DFT results

## Fm-3m NbN(100) on I-4 ZnGa2Te4(001)
r2SCAN+rVV10 with HSE06 band edges results
remark: this method failed a lab check: a barrier's change between two metals on one substrate
n-type SBH: 0.718 eV
p-type SBH: 0.821 eV

## Cr(110) on LiNbO3(11−20) (lithium niobate structure)
r2SCAN+rVV10 with HSE06 band edges results
n-type SBH: 0.817 eV

## NdS(100) (Fm-3m)/YPtSb(100) (F-43m) stack
r2SCAN+rVV10 with HSE06 band edges results
remark: this method failed a lab check: a barrier's change between two metals on one substrate; 4f levels left out
n-type SBH: 0.576 eV
p-type SBH: 0.0662 eV

## TaC(100) (Fm-3m)/Cu$_{2}$ZnGeTe$_{4}$(001) (I-4) stack
r2SCAN+rVV10 with HSE06 band edges results
remark: this method failed a lab check: a barrier's change between two metals on one substrate
n-type SBH: 0.0127 eV
p-type SBH: 0.377 eV

## Pm-3m TiRe(110) on R3c LiTaO3(11-20)
r2SCAN+rVV10 with HSE06 band edges results
remark: this method failed a lab check: a barrier's change between two metals on one substrate
n-type SBH: 0.993 eV
p-type SBH: 4.25 eV

## SmRh(110) (Pm-3m)/Te$_{2}$O$_{5}$(001) (P2$_{1}$) stack
r2SCAN+rVV10 with HSE06 band edges results
remark: this method failed a lab check: a barrier's change between two metals on one substrate; 4f levels left out
n-type SBH: 1.04 eV
p-type SBH: 2.29 eV

## Ta(110)/ZrO$_{2}$(210) (polar orthorhombic hafnia type) interface
r2SCAN+rVV10 with HSE06 band edges results
n-type SBH: 1.25 eV

## Pt(100) (Fm-3m)/6H SiC(10-10) stack
r2SCAN+rVV10 with HSE06 band edges results
remark: this method failed a lab check: a barrier's change between two metals on one substrate
n-type SBH: 1.88 eV
p-type SBH: 1.03 eV